Computed values

Crystal & Symmetry & Case & Method & Remark & Result & expt. \\
\hline
triclinic Cu$_7$O$_{19}$V$_6$ & P-1, no. 2 & - & r2SCAN+U & without scattering by spins & κ$_L$ along a at 300 K (BTE, r2SCAN+U) 2.52 W/m·K; lattice thermal conductivity along the b axis at 300 K (BTE, r2SCAN+U) 1.93 W/m·K; c-axis lattice thermal conductivity at 300 K from the Boltzmann transport equation with r2SCAN+U 1.89 W/m·K; largest eigenvalue of κ$_{lat}$ (r2SCAN+U, phonon BTE, T = 300 K) 2.53 W/m·K; average lattice thermal conductivity of the isotopically pure crystal at 300 K (BTE, r2SCAN+U) 2.09 W/m·K & - \\
tetragonal InO (indium(II) oxide) & I4/mmm, no. 139 & - & HSEsol & - & average volume per atom 17.7 Å³/atom & - \\
monoclinic Ca$_2$O$_3$V & C2/m, no. 12 & - & r2SCAN+U & - & modulus of elasticity in shear 91 GPa; E-modulus 222 GPa & - \\
tetragonal BeMgP$_4$Sn$_2$ & I-4, no. 82 & - & r2SCAN+rVV10 & - & average volume per atom 22.1 Å³/atom & - \\
tetragonal CrO$_6$SbZr & P4$_2$nm, no. 102 & - & r2SCAN+U, with HSE06's ε∞ & - & ε$_s$ 15.1 & - \\
monoclinic As$_3$Be$_2$Ge$_2$P & C2, no. 5 & - & r2SCAN+rVV10 & - & net magnetization 0.00 μB/atom & - \\
orthorhombic CIF$_3$ (iodotrifluoromethane) & Cmce, no. 64 & - & HSE06+D3 & - & net magnetization 0.00 μB/atom & - \\
Cu2ZnSiTe4 & I-42m & - & Boltzmann equation in r2SCAN+rVV10 & - & off-diagonal share of the lattice thermal conductivity at 300 K from r2SCAN Boltzmann transport 1.11 %; κ$_{ph}$ anisotropy ratio (max/min, 300 K, r2SCAN-BTE) 1.25; lowest directional κ$_L$ at 300 K (r2SCAN, phonon BTE) 8.03 W/m·K; average phonon linewidth-to-frequency ratio at 300 K from the Boltzmann transport equation with r2SCAN 1.04 %; mean phonon thermal conductivity κ$_{ph}$ at 300 K calculated using r2SCAN with van der Waals corrections 9.36 W/m·K & - \\
cubic LaPd$_3$S$_4$ & Pm-3n, no. 223 & - & r2SCAN & - & incompressibility 108 GPa & - \\
monoclinic P$_3$Sr & C2/m, no. 12 & - & HSE06 & - & computed band gap 0.96 eV & - \\
rhombohedral Pd$_2$Y$_3$ & R-3, no. 148 & - & r2SCAN+rVV10 & - & ρ 6.58 g cm⁻³; decomposition energy ΔE$_d$ (compound minus competing phases) 13 meV atom⁻¹; cohesive energy of the solid 5.10 eV atom⁻¹; electronic density of states at the Fermi level N(E$_F$) 1.02 per eV per atom & - \\
orthorhombic CuNi$_2$Zr$_2$ & Immm, no. 71 & (1 2 1) surface, spin-restricted & r2SCAN & - & surface energy per unit area 2.07 J/m² & - \\
K3Sc(BO3)2 & Pnnm & - & r2SCAN0 & without LO-TO splitting & ω$_{max}$(Γ) 1375 1/cm & - \\
Sc5Ge3 & P63/mcm & - & r2SCAN & - & electrical resistivity due to phonon scattering at 300 K in the direction of highest conductivity (r²SCAN plus any spin-orbit coupling correction) 85.27 uOhm cm & - \\
Pb2P2Se6 & P21/c & - & phonons at Γ and the response to a field (r2SCAN+rVV10) & - & static relative permittivity supplied to AMSET 39.9; effective polar optical phonon energy 13 meV & - \\
B3 beryllium monosulfide & - & - & r2SCAN & - & ρ 2.36 g cm⁻³; decomposition energy ΔE$_d$ (compound minus competing phases) -1222 meV atom⁻¹; cohesive energy of the solid 4.60 eV atom⁻¹ & density 2.36 g/cm³ (ZnS type), cohesive energy 200.8 kcal/mol, or 4.354 eV per atom (zincblende) \\
monoclinic Cu$_2$GeS$_3$TeZn & Cm, no. 8 & - & r2SCAN+rVV10 & - & ΔH$_f$ -0.44 eV atom⁻¹ & - \\
Cu3VO6 & Cmc21 & - & r2SCAN+U, from the elastic constants & - & v$_L$ (polycrystal) 4.79 km s⁻¹; transverse elastic wave velocity v$_t$ of the polycrystalline material 2.69 km s⁻¹; Debye temperature (T$_D$) derived from the elastic tensor 366 K & - \\
tetragonal CuGa$_2$LiTe$_4$ & I-4, no. 82 & - & AMSET without the carriers' screening of phonons (r2SCAN's bands fitted to HSE06's, with spin-orbit coupling) & - & AMSET thermopower at n = 10¹⁹ cm⁻³ and T = 600 K -300 uV/K; electron POP scattering rate at 600 K (undoped crystal) 49.7 per ps & - \\
SrCuO2(O2) & P-1 & - & HSE06 & - & highest Γ-point phonon frequency without LO–TO splitting (HSE06) 1272 1/cm; IR intensity of the strongest mode (HSE06) 574 km/mol per formula unit; total IR intensity per unit volume (HSE06) 21.82 km/mol per Å³; HSE06 IR intensity ratio I$_{max}$/ΣI 32 %; HSE06 frequency of the most intense IR mode 672 1/cm & - \\
FeOCl-type titanium nitride bromide & - & - & optB86b-vdW & - & computed band gap 0.58 eV & - \\
triclinic AgO$_{12}$Ru$_2$V$_3$ & P-1, no. 2 & - & r2SCAN+U with the gap of HSE06, with independent particles & - & Im(ñ) of the film at 248 nm 1.17; film n at 248 nm 2.17 & - \\
monoclinic Er$_2$O$_{11}$Te$_4$ & C2/c, no. 15 & - & HSE06 & 4f levels left out & computed smallest direct gap 4.80 eV & - \\
orthorhombic C$_2$NiTi$_4$ & Cmcm, no. 63 & - & r2SCAN & - & hyperbolic bandwidth 0.00 eV; C* 3; CIELAB L* 72; a* 1; b* component in CIE L*a*b* color space -3; minimum ħω_p over polarizations 1.59 eV & - \\
monoclinic F$_7$LaSn & P2$_1$/c, no. 14 & - & HSE06 & - & phonon thermal conductivity along a at 300 K from the BTE with HSE06 force constants 1.67 W/m·K; κ$_L$ along b at 300 K (BTE, HSE06) 1.88 W/m·K; component of the lattice thermal conductivity tensor along c at 300 K (DFT-HSE06, BTE) 1.86 W/m·K; Λ at κ$_{cum}$/κ$_L$ = 0.5 (HSE06 phonon BTE, 300 K) 21.4 nm; direction-averaged LTC in the isotopically pure limit at 300 K (phonon BTE at the HSE06 level) 1.78 W/m·K; four-phonon scattering fraction for heat-carrying phonons at 300 K (BTE, HSE06) 15.1 % & - \\
cubic SnYZr$_2$ & Fm-3m, no. 225 & (1 1 1) surface & r2SCAN & perhaps lowered by a distortion & surface energy per unit area 1.00 J/m² & - \\
tetragonal In$_6$LaY & P4/mmm, no. 123 & (1 1 1) surface & r2SCAN & - & surface energy per unit area 0.84 J/m² & - \\
monoclinic Sc$_5$Se$_8$ & C2/m, no. 12 & - & r2SCAN & - & average volume per atom 24.9 Å³/atom & - \\
monoclinic GaO$_3$Rb$_3$ & C2/m, no. 12 & - & r2SCANh & - & ε$_{inf}$ 2.81; frequency of the lowest-lying optic mode at the zone centre 45 1/cm; maximum zone-center phonon frequency with LO-TO splitting 656 1/cm & - \\
monoclinic Al$_2$Fe$_8$Si & C2/m, no. 12 & - & r2SCAN, with independent particles & - & Im(ñ) of the film at 193 nm 1.71; film n at 193 nm 1.98 & - \\
orthorhombic AlGaMn & Amm2, no. 38 & - & r2SCAN & - & incompressibility 93 GPa & - \\
orthorhombic Ge$_4$La$_3$Ni$_4$ & Immm, no. 71 & - & anisotropic Eliashberg theory in r2SCAN & - & anisotropic Migdal–Eliashberg critical temperature T$_c$ calculated with r²SCAN 2.8 K & - \\